First-principles data

1. monoclinic hafnia, nitrogen on the oxygen site complexed with scandium on the hafnium site (N(O)–Sc(Hf)), charge +1, spin 1/2, on the O site with 3 Hf at a mean 2.08 Å, about C1 symmetry, nucleus: Hf with 7 O at 2.07 to 2.26 Å, 3.1 Å from the atom with the most spin: DD-PBE0 on HSE06 geometries (remark: the isotropic part lacks core polarization) isotropic hyperfine coupling constant of ¹⁷⁷Hf 18.7 MHz, ¹⁷⁷Hf dipolar HFC A_dip (A∥ = A_iso + 2A_dip) 1.56 MHz